Calculated properties

Task: estimate the DFT-r2SCAN result for the Al-H pair (Al on Ru's site and interstitial H) in Ru (space group P63/mmc) (96-site supercell, 3.28 Å apart, sharing 3 host neighbours, H beside 6 Ru).
Answer: shortest hydrogen-ruthenium distance 1.92 Å